DFT results

Ga8N3P3Sb2 (space group Cm), Fe substituting for Ga (site 3 of 8), 12.5% Fe / r²SCAN / D(E) averaged from about 0.4 eV below to about 0.4 eV above E_F 0.115 states/eV per atom / near-E_F spin polarization -28.75 % / M_tot per cell 3.773 μ_B / maximum atom-resolved spin moment 3.179 μ_B
monoclinic potassium lutetium double tungstate, neutral O-site vacancy (site 4 of 4), supercell size: 24 atoms, reference: pure elements / GGA-PBEsol / formation enthalpy 5.7 eV
ordered Ge0.75Si0.25 (space group R3m), In replacing Ge (site 1 of 6), 1 out of 24 / r²SCAN / unit cell dimension a 3.978 angstrom / unit-cell edge length c 39.20 angstrom / average of the 4 shortest interatomic distances from the doping site 2.558 angstrom / relative change in volume per atom 1.531 %
CaCd2SbBr3 (space group P4/mmm) / DFT-LDA / D(E) averaged from about 0.4 eV below to about 0.4 eV above E_F 0.247 states/eV per atom
Bi2S2Se, As replacing Se in a sheet, 1 out of 7 / HISS / calculated largest spacing between adjacent energy levels near the Fermi level 1.112 eV / calculated gap between the highest occupied and lowest unoccupied levels 0.495 eV / M_tot per cell 1 μ_B / maximum atom-resolved spin moment 0.410 μ_B
LaNbPO (space group P4/nmm) / HSE (remark: doubtful: it includes the strain energy of another functional's geometry) / E_f -2.1 eV per atom
Ta3Ti2V2C7 (space group R-3m) / r2SCAN+D3(BJ) / D(E) averaged from about 0.4 eV below to about 0.4 eV above E_F 0.337 states/eV per atom
TiIr (space group Cmcm) / GGA-PBEsol / E_f -0.9 eV per atom
ordered W0.75Mo0.25Mn2 (space group P3m1) / r2SCAN+rVV10 / D(E) averaged from about 0.4 eV below to about 0.4 eV above E_F 1.200 states/eV per atom
L10 VIr (space group P4/mmm), (101) surface, 8.7 Å film / GGA-PBEsol / calculated electronic band gap 0.0 eV
HfZr3N4 (space group P4/mmm), (110) surface, 9.1 Å film / r2SCAN+SOC (remark: doubtful: it includes the strain energy of another functional's geometry) / surface energy 1.6 J/m^2
Sr4AsPClBr (space group P2/m) / GGA-PBEsol / cell volume per atom 31 Å³ per atom
cubic perovskite BaNbO3, Cs replacing Ba, 1 out of 8 / HSE / D(E) averaged from about 0.4 eV below to about 0.4 eV above E_F 0.228 states/eV per atom
YLu3Ni16Cd4 (space group P-43m) / r²SCAN / E_f -0.3 eV per atom
NaGaSi (space group P6_3/mmc), (11-20) slab, thickness t = 4.1 Å / HISS / calculated electronic band gap 1.1 eV
Zr2TiS6 (space group C2/m) / rVV10 / E_f -1.6 eV per atom
BaSrNiF6 (space group P3m1) / LDA+U / net magnetic moment μ 0.2 μB per atom
NbPd9Al2 (space group P4/mmm) / GGA-PBEsol / D(E) averaged from about 0.4 eV below to about 0.4 eV above E_F 0.492 states/eV per atom
ordered W0.5Mo1.5N (space group P-4m2), neutral Mo-site vacancy (site 2 of 3), 24 atoms/cell / r2SCAN+SOC / D(E) averaged from about 0.4 eV below to about 0.4 eV above E_F 0.513 states/eV per atom
AlGa5Si6P6 (space group Cm) / PET-OMat-S (machine-learned potential) / E_f -0.3 eV per atom
LaCuIn (space group P31m), Pb replacing In, 1 out of 9 / HSE / substitutional energy 0.0 eV
NbPd2 (space group I4/mmm), (110) slab, thickness t = 11.8 Å / optB88-vdW / work function 5.0 eV
NbNi2Sn, slab model of the (110) surface, thickness ≈ 11 Å, Pb substituted for the outermost Sn / GGA-PBEsol / work function 4.4 eV
SnSiO4 (space group Cmmm), Ge substituting for Si, 1 in 4 / PET-OMat-S (machine-learned potential) / substitutional energy 2.5 eV